Relaxed structures from a DFT study of an O vacancy near the interface of amorphous SiO2 on β-Ga2O3(-201)

They can include metastable forms and reference structures, such as a clean host or a free molecule. Learned potentials proposed many of the starting structures, and made any amorphous part.

A reaction's end (Ga60H2O155Si33), relaxed in r2SCAN:
250
Lattice="10.5862 0 0 0.3246 10.5813 0 0 0 27.0751" pbc="T T T"
Ga 4.106 6.84 0.289
Ga 8 0.598 0.384
Ga 10.264 2.895 0.661
Ga 1.762 4.767 0.702
O 3.517 5.171 0.838
O 9.789 1.109 0.852
O 5.826 7.178 0.905
O 8.051 9.399 0.91
O 1.433 3.026 1.119
O 8.972 6.546 1.073
O 2.084 0.333 1.218
Ga 6.378 8.842 1.339
O 10.773 8.886 1.281
O 6.947 1.643 1.426
O 3.04 8.002 1.383
O 4.123 2.382 1.489
O 6.297 4.477 1.472
O 5.141 10.117 1.539
O 9.071 3.865 1.593
O 0.836 5.977 1.707
Ga 4.559 4.094 2.225
Ga 0.154 0.077 2.293
Ga 7.444 3.239 2.327
Ga 6.584 6.108 2.339
Ga 9.037 8.454 2.284
Ga 5.322 1.216 2.359
Ga 2.479 2.094 2.413
Ga 1.49 7.546 2.439
Ga 3.529 9.61 2.426
Ga 9.694 5.463 2.561
O 7.201 7.994 2.988
O 0.793 1.523 3.324
O 1.713 9.314 3.341
O 9.529 10.049 3.279
O 2.978 3.683 3.404
O 5.077 5.68 3.396
O 10.037 7.282 3.435
O 3.489 0.745 3.473
O 5.785 2.872 3.474
O 7.95 5.307 3.466
O 6.369 0.095 3.655
O 8.536 2.271 3.673
O 4.54 8.537 3.687
O 10.719 4.375 3.751
O 2.321 6.536 3.804
Ga 8.038 0.598 4.191
Ga 10.232 2.676 4.22
Ga 1.846 4.817 4.25
Ga 4.048 6.871 4.281
Ga 6.198 9.039 4.278
Ga 1.534 9.417 5.239
Ga 3.406 0.93 5.319
Ga 5.588 3.073 5.283
Ga 7.765 5.218 5.311
Ga 9.926 7.317 5.303
O 5.088 1.4 5.893
O 7.276 3.545 5.886
O 9.454 5.644 5.909
O 1.02 7.766 5.87
O 3.209 9.833 5.862
O 0.041 0.032 6.026
O 6.57 6.411 6.033
O 8.712 8.506 6.008
O 7.882 0.709 6.07
O 2.245 2.136 6.088
O 10.085 2.804 6.091
O 4.427 4.25 6.087
O 1.672 4.91 6.113
O 3.842 7.025 6.122
O 6.008 9.158 6.1
Ga 6.088 0.353 7.141
Ga 0.688 1.552 7.1
Ga 8.292 2.45 7.095
Ga 2.886 3.66 7.127
Ga 10.498 4.537 7.121
Ga 5.043 5.782 7.115
Ga 2.073 6.66 7.097
Ga 7.187 7.916 7.121
Ga 4.223 8.793 7.134
Ga 9.377 10.034 7.058
O 9.485 1.212 8.112
O 3.267 5.406 8.128
O 0.528 6.072 8.144
O 5.436 7.539 8.11
O 2.672 8.192 8.127
O 7.603 9.671 8.102
O 4.848 10.345 8.134
O 6.768 1.867 8.196
O 1.095 3.305 8.166
O 8.943 3.939 8.191
O 1.69 0.479 8.336
O 6.082 4.708 8.334
O 8.232 6.805 8.31
O 10.394 8.943 8.269
O 3.907 2.603 8.386
Ga 9.924 7.267 8.844
Ga 7.759 5.135 8.925
Ga 1.498 9.383 8.872
Ga 3.367 0.934 8.984
Ga 5.582 3.053 8.989
Ga 9.317 1.344 9.961
Ga 0.941 3.415 10.039
Ga 3.117 5.523 9.98
Ga 5.252 7.666 9.973
Ga 7.403 9.825 9.972
O 6.974 8.091 10.423
O 9.128 10.249 10.432
O 4.807 5.962 10.491
O 0.391 1.768 10.594
O 2.615 3.879 10.62
O 9.796 7.293 10.7
O 4.168 8.923 10.689
O 1.293 9.421 10.709
O 3.131 1.14 10.796
O 5.573 3.225 10.845
O 7.632 5.178 10.802
O 2.014 6.773 10.761
O 5.962 0.373 10.854
O 10.342 4.569 10.928
O 8.293 2.296 11.316
Ga 7.954 7.028 11.622
Ga 10.2 9.171 11.63
Ga 0.486 6.177 11.683
Ga 2.675 8.373 11.745
Ga 5.723 4.909 11.829
Ga 1.467 0.697 11.91
Ga 6.394 1.852 12.034
Ga 3.529 2.793 12.006
Ga 8.779 4.127 11.988
Ga 4.646 10.451 11.968
O 8.631 8.635 12.48
O 6.343 6.48 12.646
O 10.364 0.167 12.667
O 2.916 10 12.703
O 4.721 1.577 12.818
O 0.667 7.843 12.844
O 1.908 2.304 12.919
O 4.172 4.41 12.856
Ga 9.108 1.401 13.006
O 1.386 5.153 13.012
O 8.898 5.895 12.961
O 3.631 7.289 12.997
O 6.818 3.66 13.228
O 5.683 9.376 13.199
O 7.455 0.741 13.39
O 9.658 3.111 13.396
Ga 3.066 5.689 13.572
Ga 7.463 9.503 13.558
Ga 0.836 3.528 13.748
Ga 5.351 7.644 13.719
Si 8.343 6.52 14.436
Si 0.516 7.829 14.48
O 7.39 7.851 14.558
Si 6.718 3.886 14.89
O 9.773 7.067 15.028
O 0.745 9.34 14.983
O 1.687 6.854 15.054
O 7.603 5.256 15.185
O 4.84 7.246 15.411
O 9.263 0.542 15.542
O 0.849 4.154 15.469
O 7.42 2.577 15.594
O 3.245 5.156 15.571
Si 1.606 5.478 15.946
Si 0.49 10.545 16.032
O 1.195 1.237 16.112
Si 4.402 4.083 16.22
O 3.385 2.801 16.312
Si 8.051 1.306 16.373
H 8.66 8.498 16.567
Si 4.834 8.026 16.781
O 3.871 9.352 16.85
O 6.87 0.322 16.891
Si 2.181 2.078 17.141
H 9.13 8.714 17.094
O 6.344 8.487 17.198
O 1.038 5.934 17.36
O 0.584 9.798 17.451
O 8.893 1.754 17.667
O 4.692 4.569 17.772
O 4.241 7.101 17.992
Si 6.734 9.809 18.03
O 2.993 1.083 18.096
O 1.366 3.025 18.204
O 8.073 4.157 18.176
Si 3.793 10.155 18.268
Si 0.243 6.294 18.725
O 9.204 6.404 18.693
Si 8.472 2.747 18.848
Si 4.938 5.869 18.754
O 6.526 6.184 18.831
O 5.339 10.202 18.816
Si 1.012 9.299 18.926
Si 7.938 5.48 19.104
O 7.944 9.562 19.091
O 0.765 7.731 19.185
O 2.597 9.516 19.18
O 7.132 2.189 19.581
Si 0.704 3.477 19.633
O 0.639 5.095 19.722
O 9.789 2.873 19.77
O 10.541 10.114 19.855
O 4.341 5.782 20.264
Si 9.004 9.803 20.302
O 7.946 4.976 20.643
O 1.482 3.034 20.959
Si 6.989 1.557 21.079
O 8.154 0.463 21.169
O 5.542 0.87 21.306
O 9.113 8.546 21.321
O 3.359 10.262 21.732
Si 4.42 5.558 21.891
Si 7.341 4.357 22.021
O 7.372 2.741 22.101
Si 4.174 0.802 22.171
O 3.578 2.282 22.154
O 5.773 4.715 22.154
Si 2.363 3.317 22.283
O 3.054 4.777 22.305
O 0.909 8.772 22.527
Si 9.849 8.651 22.772
Si 2.189 9.763 22.81
O 4.529 6.856 22.87
O 8.307 4.923 23.176
O 1.201 0.571 23.27
O 9.316 10.002 23.51
O 1.476 3.078 23.649
O 9.341 7.347 23.591
O 4.559 0.517 23.715
O 3.072 9.178 24.027
Si 8.282 6.224 24.136
O 6.737 6.623 24.225
Si 5.225 7.166 24.343
Si 0.957 1.711 24.366
O 5.544 8.748 24.605
Si 4.417 9.876 24.646
O 9.971 1.592 24.754
Si 9.023 0.245 24.901
O 8.707 5.815 25.624
O 4.29 6.675 25.556
O 7.702 0.743 25.66
O 1.735 1.419 25.776
O 9.916 9.691 25.931
O 4.104 10.42 26.14
O 0.24 7.224 26.324
O 1.799 9.38 26.326
Si 2.28 0.16 26.663
O 10.706 4.633 26.722
Si 0.375 8.777 26.705
Si 9.785 6.042 26.782

A reaction's end (Ga60H2O155Si33), relaxed in r2SCAN:
250
Lattice="10.5862 0 0 0.3246 10.5813 0 0 0 27.0751" pbc="T T T"
Ga 8.012 0.575 0.375
Ga 4.106 6.835 0.391
Ga 10.293 2.881 0.624
Ga 1.785 4.759 0.684
O 9.791 1.106 0.842
O 3.533 5.152 0.898
O 5.85 7.164 0.929
O 8.075 9.379 0.898
O 1.444 3.035 1.142
O 8.999 6.551 1.078
O 2.055 0.347 1.236
Ga 6.401 8.834 1.32
O 10.781 8.883 1.264
O 6.962 1.632 1.402
O 3.038 8.005 1.414
O 4.135 2.368 1.47
O 6.328 4.467 1.455
O 5.146 10.101 1.486
O 9.099 3.858 1.555
O 0.855 5.98 1.67
Ga 4.593 4.07 2.22
Ga 0.176 0.075 2.275
Ga 5.338 1.197 2.317
Ga 7.476 3.223 2.286
Ga 6.628 6.091 2.33
Ga 9.065 8.437 2.262
Ga 2.498 2.085 2.409
Ga 1.477 7.545 2.447
Ga 3.547 9.605 2.413
Ga 9.728 5.445 2.533
O 7.244 7.981 2.981
O 0.821 1.508 3.323
O 1.735 9.31 3.332
O 9.555 10.037 3.256
O 3.523 0.724 3.449
O 5.818 2.855 3.439
O 3.025 3.647 3.42
O 8.001 5.303 3.446
O 5.121 5.661 3.388
O 10.099 7.28 3.412
O 6.392 0.082 3.613
O 8.562 2.267 3.637
O 0.166 4.365 3.721
O 4.577 8.531 3.66
O 2.35 6.516 3.777
Ga 8.061 0.591 4.144
Ga 10.258 2.668 4.188
Ga 1.881 4.797 4.215
Ga 4.078 6.864 4.234
Ga 6.24 9.023 4.247
Ga 5.644 3.06 5.242
Ga 1.585 9.414 5.214
Ga 3.463 0.911 5.291
Ga 7.828 5.208 5.284
Ga 9.982 7.309 5.273
O 7.33 3.537 5.848
O 1.076 7.759 5.842
O 3.26 9.818 5.845
O 5.142 1.389 5.859
O 9.517 5.638 5.886
O 0.1 0.03 5.989
O 7.939 0.699 6.022
O 4.487 4.238 6.043
O 6.636 6.411 5.991
O 8.769 8.502 5.96
O 2.3 2.116 6.051
O 10.138 2.794 6.056
O 1.719 4.894 6.076
O 3.895 7.018 6.077
O 6.062 9.153 6.067
Ga 8.359 2.438 7.045
Ga 5.111 5.779 7.047
Ga 2.131 6.651 7.035
Ga 9.441 10.025 7.003
Ga 6.149 0.338 7.097
Ga 0.749 1.539 7.065
Ga 2.944 3.637 7.063
Ga 10.562 4.525 7.091
Ga 7.251 7.915 7.078
Ga 4.284 8.781 7.103
O 3.329 5.388 8.044
O 7.678 9.659 8.049
O 9.561 1.197 8.062
O 6.836 1.851 8.129
O 1.156 3.289 8.128
O 9.001 3.933 8.134
O 0.615 6.059 8.128
O 5.495 7.532 8.066
O 2.744 8.151 8.115
O 4.91 10.335 8.099
O 10.477 8.935 8.199
O 1.761 0.465 8.306
O 3.966 2.598 8.337
O 6.144 4.714 8.274
O 8.311 6.809 8.254
Ga 10.002 7.269 8.787
Ga 1.574 9.367 8.829
Ga 5.657 3.043 8.893
Ga 7.828 5.14 8.853
Ga 3.438 0.928 8.955
Ga 9.441 1.286 9.906
Ga 3.185 5.473 9.854
Ga 5.288 7.678 9.927
Ga 7.508 9.786 9.917
Ga 1.002 3.406 10.002
O 4.85 5.962 10.427
O 7.026 8.067 10.353
O 9.241 10.19 10.358
O 0.508 1.737 10.554
O 2.682 3.86 10.574
O 9.893 7.312 10.64
O 5.699 3.196 10.742
O 7.71 5.194 10.719
O 4.211 8.929 10.656
O 1.377 9.321 10.659
O 6.044 0.323 10.773
O 3.23 1.15 10.769
O 10.374 4.553 10.833
O 2.18 6.569 10.984
O 8.408 2.226 11.2
Ga 7.992 7.028 11.564
Ga 10.287 9.148 11.602
Ga 5.864 4.886 11.692
Ga 0.389 6.16 11.725
Ga 2.729 8.44 11.771
Ga 1.554 0.759 11.93
Ga 6.527 1.8 11.887
Ga 8.846 4.063 11.899
Ga 4.749 10.432 11.945
Ga 3.647 2.75 11.954
O 8.684 8.63 12.412
O 10.456 0.146 12.615
O 6.406 6.439 12.585
O 4.881 1.576 12.746
O 4.272 4.408 12.693
Ga 3.03 5.723 12.734
O 3.004 10.066 12.684
O 9.088 5.973 12.839
O 0.83 7.873 12.833
O 2.025 2.342 12.921
Ga 9.196 1.374 12.957
O 7.178 3.681 12.97
O 1.339 5.15 13.012
O 3.679 7.355 13.017
O 5.734 9.315 13.161
O 7.543 0.701 13.283
O 9.794 3.065 13.304
Ga 7.509 9.475 13.511
Ga 0.932 3.528 13.812
Ga 5.424 7.562 13.758
Si 8.519 6.599 14.338
O 7.4 7.798 14.475
Si 0.699 7.889 14.485
Si 7.154 3.88 14.639
O 9.81 7.377 14.903
H 5.763 4.065 14.989
O 8.015 5.219 15.039
O 0.976 9.407 14.952
O 1.647 6.801 15.213
O 7.679 2.532 15.391
O 4.848 7.165 15.43
O 0.811 4.189 15.482
O 9.295 0.444 15.598
H 4.561 4.907 16.023
Si 0.531 10.49 16.059
O 1.166 1.217 16.203
Si 1.153 5.581 16.205
Si 8.106 1.303 16.351
O 3.141 2.986 16.626
O 6.886 0.339 16.831
Si 4.872 7.966 16.789
O 3.9 9.295 16.822
Si 3.681 4.445 17.073
O 10.506 6.063 17.138
O 6.403 8.456 17.13
O 2.377 5.383 17.229
Si 2.056 2.019 17.326
O 0.514 9.687 17.442
O 8.799 1.902 17.668
Si 6.757 9.794 17.958
O 2.993 1.005 18.131
O 4.297 7.126 18.065
O 7.942 4.307 18.339
Si 3.796 10.073 18.251
O 1.157 2.798 18.42
O 4.428 4.539 18.527
Si 10.453 6.349 18.723
O 5.36 10.135 18.767
Si 8.316 2.829 18.888
Si 0.98 9.219 18.918
O 8 9.567 18.981
Si 4.758 6.02 19.136
O 8.911 6.61 19.133
O 0.714 7.65 19.126
O 2.577 9.419 19.135
O 6.342 6.259 19.266
Si 7.75 5.536 19.394
O 0.43 5.082 19.541
O 6.978 2.216 19.574
Si 0.488 3.485 19.726
O 9.581 2.876 19.893
O 10.536 10.069 19.866
Si 8.969 9.802 20.267
O 4.075 6.192 20.586
O 7.839 4.88 20.859
Si 6.826 1.53 21.044
O 8.015 0.445 21.106
O 1.262 3.227 21.102
O 5.358 0.865 21.211
O 9.046 8.554 21.304
O 3.199 10.282 21.725
Si 4.025 0.826 22.126
O 3.395 2.299 22.147
Si 4.256 5.671 22.112
O 7.11 2.66 22.166
Si 7.13 4.278 22.175
O 5.586 4.753 22.237
Si 2.225 3.375 22.379
O 2.931 4.821 22.511
O 0.819 8.753 22.582
Si 9.752 8.6 22.763
Si 2.085 9.765 22.843
O 4.439 6.935 23.096
O 1.094 0.562 23.337
O 8.065 4.806 23.375
O 9.256 7.254 23.531
O 9.177 9.93 23.512
O 4.508 0.517 23.64
O 1.354 3.086 23.744
O 3.021 9.219 24.042
Si 8.196 6.192 24.195
Si 0.795 1.716 24.399
O 6.702 6.731 24.359
Si 5.184 7.239 24.517
O 9.793 1.593 24.698
Si 4.345 9.959 24.657
O 5.455 8.823 24.809
Si 8.92 0.202 24.877
O 7.607 0.647 25.675
O 8.7 5.812 25.665
O 4.245 6.674 25.682
O 1.491 1.448 25.86
O 9.942 9.71 25.902
O 3.686 0.057 26.09
O 0.242 7.231 26.297
O 1.818 9.378 26.351
Si 2.194 0.218 26.671
O 0.15 4.632 26.699
Si 0.38 8.781 26.686
Si 9.811 6.041 26.781

A reaction's end (Ga60H2O155Si33), relaxed in r2SCAN:
250
Lattice="10.5862 0 0 0.3246 10.5813 0 0 0 27.0751" pbc="T T T"
Ga 4.104 6.836 0.288
Ga 7.998 0.599 0.38
Ga 10.263 2.897 0.658
Ga 1.762 4.766 0.702
O 9.787 1.111 0.847
O 3.516 5.169 0.844
O 5.823 7.178 0.901
O 8.05 9.4 0.903
O 1.429 3.029 1.126
O 8.973 6.551 1.07
O 2.084 0.334 1.216
Ga 6.376 8.843 1.33
O 10.773 8.891 1.274
O 6.945 1.645 1.421
O 3.038 8.001 1.378
O 4.12 2.384 1.487
O 6.295 4.479 1.47
O 5.138 10.118 1.53
O 9.069 3.868 1.589
O 0.833 5.979 1.702
Ga 4.558 4.094 2.226
Ga 0.151 0.078 2.289
Ga 7.442 3.241 2.322
Ga 6.581 6.11 2.337
Ga 9.036 8.454 2.275
Ga 5.32 1.216 2.353
Ga 2.478 2.095 2.414
Ga 1.487 7.548 2.435
Ga 3.527 9.611 2.42
Ga 9.692 5.465 2.558
O 7.199 7.997 2.982
O 0.791 1.522 3.324
O 1.71 9.315 3.336
O 9.525 10.05 3.272
O 2.978 3.682 3.409
O 5.077 5.681 3.396
O 10.036 7.284 3.431
O 3.487 0.746 3.47
O 5.783 2.875 3.47
O 7.949 5.311 3.463
O 6.366 0.097 3.649
O 8.533 2.273 3.668
O 10.717 4.376 3.748
O 4.537 8.538 3.682
O 2.319 6.537 3.8
Ga 8.035 0.599 4.185
Ga 10.229 2.678 4.217
Ga 1.844 4.819 4.249
Ga 4.045 6.873 4.277
Ga 6.195 9.041 4.272
Ga 1.529 9.422 5.235
Ga 3.401 0.935 5.315
Ga 5.584 3.079 5.278
Ga 7.761 5.223 5.307
Ga 9.922 7.321 5.299
O 5.084 1.406 5.887
O 7.273 3.55 5.882
O 9.451 5.648 5.906
O 1.016 7.771 5.866
O 3.204 9.837 5.857
O 0.036 0.036 6.021
O 6.567 6.417 6.028
O 8.709 8.51 6.003
O 7.878 0.713 6.064
O 2.241 2.141 6.088
O 10.08 2.809 6.089
O 4.424 4.256 6.086
O 1.667 4.915 6.111
O 3.838 7.03 6.118
O 6.004 9.162 6.094
Ga 6.085 0.357 7.133
Ga 0.681 1.558 7.098
Ga 8.288 2.456 7.091
Ga 2.881 3.668 7.124
Ga 10.493 4.544 7.12
Ga 5.04 5.789 7.112
Ga 2.068 6.666 7.094
Ga 7.185 7.921 7.116
Ga 4.219 8.798 7.128
Ga 9.373 10.038 7.053
O 9.48 1.218 8.108
O 3.262 5.414 8.125
O 0.523 6.079 8.145
O 5.433 7.546 8.104
O 2.667 8.198 8.122
O 7.6 9.675 8.094
O 4.842 10.352 8.124
O 6.763 1.873 8.187
O 1.088 3.313 8.166
O 8.938 3.945 8.192
O 1.682 0.483 8.33
O 6.083 4.718 8.332
O 8.229 6.81 8.307
O 10.389 8.947 8.265
O 3.904 2.612 8.381
Ga 9.919 7.273 8.847
Ga 7.759 5.143 8.931
Ga 1.493 9.388 8.87
Ga 3.361 0.942 8.971
Ga 5.58 3.061 8.979
Ga 9.311 1.353 9.957
Ga 0.926 3.43 10.039
Ga 3.106 5.535 9.976
Ga 5.249 7.672 9.967
Ga 7.402 9.827 9.963
O 6.97 8.096 10.417
O 9.124 10.257 10.426
O 4.797 5.97 10.484
O 0.384 1.779 10.591
O 2.604 3.89 10.614
O 9.788 7.302 10.703
O 4.155 8.929 10.67
O 1.284 9.426 10.707
O 5.957 0.385 10.829
O 3.121 1.149 10.783
O 5.579 3.238 10.834
O 7.633 5.191 10.81
O 2.003 6.782 10.762
O 10.332 4.58 10.942
O 8.289 2.305 11.315
Ga 7.947 7.042 11.632
Ga 10.192 9.179 11.63
Ga 0.478 6.19 11.693
Ga 2.67 8.382 11.74
Ga 5.718 4.919 11.821
Ga 1.459 0.705 11.904
Ga 4.638 10.458 11.935
Ga 6.395 1.86 12.009
Ga 3.517 2.806 11.992
Ga 8.765 4.143 12.009
O 8.619 8.655 12.478
O 6.33 6.488 12.634
O 10.356 0.176 12.66
O 2.915 10.012 12.69
O 4.718 1.59 12.784
O 4.169 4.415 12.848
O 1.903 2.311 12.918
O 0.645 7.849 12.853
Ga 9.102 1.41 13.001
O 1.387 5.16 13.013
O 8.897 5.924 12.99
O 3.619 7.3 12.997
O 6.829 3.68 13.231
O 5.674 9.379 13.155
O 7.444 0.758 13.383
O 9.653 3.118 13.4
Ga 7.445 9.523 13.549
Ga 3.067 5.696 13.571
Ga 0.832 3.538 13.747
Ga 5.347 7.656 13.71
Si 8.329 6.558 14.46
Si 0.5 7.855 14.491
O 7.35 7.872 14.541
H 4.727 0.89 14.878
Si 6.726 3.901 14.895
O 0.784 9.366 14.968
O 1.648 6.857 15.063
O 9.728 7.165 15.076
O 7.597 5.28 15.2
O 4.833 7.242 15.4
O 9.276 0.545 15.538
O 0.833 4.161 15.469
H 4.867 0.65 15.567
O 7.428 2.588 15.6
O 3.238 5.175 15.559
Si 1.597 5.479 15.948
Si 0.49 10.529 16.05
O 1.213 1.198 16.19
Si 4.394 4.104 16.22
O 3.349 2.848 16.325
Si 8.075 1.319 16.373
Si 4.861 8.025 16.768
O 3.901 9.352 16.843
O 6.926 0.31 16.908
Si 2.207 2.07 17.181
O 6.388 8.473 17.151
O 1.055 5.917 17.378
O 0.493 9.716 17.439
O 8.926 1.781 17.656
O 4.699 4.59 17.768
O 4.273 7.122 17.998
Si 6.776 9.775 18.014
O 3.1 1.105 18.099
O 8.106 4.175 18.182
O 1.38 2.992 18.25
Si 3.832 10.154 18.26
Si 0.262 6.289 18.742
O 9.223 6.426 18.702
Si 8.489 2.757 18.845
Si 4.955 5.881 18.759
O 6.544 6.191 18.839
O 5.381 10.15 18.813
Si 1.007 9.284 18.913
O 8.004 9.497 19.043
Si 7.96 5.495 19.111
O 2.588 9.551 19.131
O 0.808 7.715 19.214
O 7.138 2.194 19.554
Si 0.706 3.465 19.663
O 0.638 5.083 19.738
O 9.789 2.864 19.793
O 10.559 10.108 19.862
O 4.353 5.789 20.266
Si 9.017 9.78 20.285
O 7.963 4.985 20.649
Si 6.981 1.557 21.048
O 1.483 3.028 20.991
O 8.119 0.433 21.13
O 5.52 0.901 21.268
O 9.124 8.534 21.317
O 3.349 10.276 21.724
Si 4.43 5.557 21.893
Si 7.351 4.351 22.017
O 7.384 2.732 22.076
O 5.782 4.708 22.149
Si 4.175 0.806 22.166
O 3.576 2.284 22.207
Si 2.365 3.323 22.31
O 3.062 4.781 22.309
O 0.909 8.781 22.537
Si 9.848 8.65 22.772
Si 2.189 9.772 22.812
O 4.54 6.854 22.874
O 8.309 4.911 23.181
O 1.209 0.579 23.285
O 9.306 10.004 23.499
O 9.339 7.346 23.59
O 4.603 0.481 23.691
O 1.468 3.094 23.671
O 3.083 9.179 24.017
Si 8.285 6.217 24.136
O 6.74 6.615 24.229
Si 0.947 1.721 24.375
Si 5.227 7.152 24.354
O 5.54 8.73 24.646
Si 4.427 9.871 24.643
O 9.958 1.595 24.746
Si 9.016 0.245 24.893
O 8.713 5.812 25.624
O 4.286 6.647 25.557
O 7.697 0.736 25.656
O 1.715 1.431 25.791
O 9.922 9.691 25.919
O 4.1 10.448 26.122
O 0.245 7.226 26.32
O 1.804 9.384 26.32
Si 2.277 0.169 26.66
O 10.709 4.633 26.721
Si 0.379 8.78 26.698
Si 9.791 6.044 26.781
